Formula & Space group & System & Functional & Remark & Result \\
\hline
AlSiTa & P2₁/m & biaxially strained by +1.5% in the (010) plane & GGA-PBEsol & - & density of states within about 0.4 eV of the Fermi level 0.384 states/eV per atom; energy relative to the unstrained cell 4.085 meV/atom; mean in-plane stress, positive in tension 2.977 GPa \\
GaGe₂Rh₃ & P6/mmm & - & GGA-PBEsol & without LO-TO splitting & highest zone-center phonon 304 cm-1 \\
Sc2InAl2N5 & P-1 & on the lattice of Sc2InGa2N5 & HSE & - & calculated smallest direct gap 3.292 eV \\
Cu6Sn & R-3m & +1.5% biaxial strain in the (10-10) plane & AM05 & - & calculated band gap 0.00 eV \\
coesite (SiO2) & C2/c & +1% biaxial strain in the (100) plane & Vashishta (force field) & - & energy relative to the unstrained cell 0.631 meV/atom; mean in-plane stress, positive in tension 0.834 GPa \\
PdPt₃Si₄ & Cc & - & r²SCAN & - & volume 15.0 Å³/atom \\
K5CoSeO2 & P4/mmm & - & MS-PBEl & - & formation energy -1.08 eV/atom \\
NiGeS2 & P4/nmm & - & r2SCAN+rVV10 & - & volume 18.7 Å³/atom \\
MgPb₃S₂SeTe & I4mm & +0.8% [110] uniaxial strain & GGA-PBEsol & - & onset of strong absorption (10 per μm) 1.410 eV; reflectance at 589 nm 49.38 %; refractive index at 589 nm 4.825; extinction coefficient at 589 nm 2.050; refractive index at 193 nm 1.245; extinction coefficient at 193 nm 1.956 \\
CuNbPd₆ & Amm2 & ε_biax = +3% in the (010) plane, all other strains zero & HSE & - & calculated band gap 0.00 eV \\
Bi₃CoMn & Cmmm & - & PBEsol+DMFT & - & largest lasting moment of a d shell in the paramagnet 3.751 μB; largest instantaneous moment of a d shell 3.857 μB \\
Sr4CdS5 & I4/mmm & - & GGA-PBEsol & - & volume 25.4 Å³/atom \\